Calculated properties

1. Cmcm ZrSi2(010) on P63mc GaN(10-10): r2SCAN+rVV10 shortest distance across 1.82 Å, interface dipole 1.37 eV
2. P4_2/mnm MoO2(001)/Pnma Mg2SiO4(010) contact: r2SCAN+rVV10 with HSE06 band edges (remark: this method failed a lab check: a barrier's change between two metals on one substrate) electron barrier 2.55 eV, hole barrier 4.23 eV
3. largely disordered Pt3La/ZrO2 interface, with 4.5 interfacial O atoms per nm²: r2SCAN meta-GGA (remark: a learned potential made the glass) work function of the parted electrode 3.609 eV
4. P6/mmm MgB2(10-10) on an I-42m Zr3GeO8(101) substrate: r2SCAN+rVV10 (remark: this method failed a lab check: work of separation) work of separation 2.24 J/m²
5. largely disordered AlSr on amorphous Al2O3 with 7 O/nm² between them: r2SCAN with HSE06 band edges (remark: a learned potential made the glass; doubtful) hole barrier 5.251 eV
6. P6_3/mcm Zr5Si3(0001) on a P6_3mc ZnS(0001)A [4H polytype] substrate: r2SCAN+rVV10 shortest distance across 2.51 Å, interface dipole -2.63 eV
7. largely disordered AlLu on amorphous ZrO2 with 4.5 O/nm² between them: r2SCAN meta-GGA (remark: a learned potential made the glass; this method failed its lab check) effective work function 3.346 eV
8. Imm2 Cu2GeTe3(121) on an I4/mcm Pt3Ge(101) substrate: r2SCAN+rVV10 work of separation 1.62 J/m², shortest distance across 2.50 Å, contact potential -0.42 eV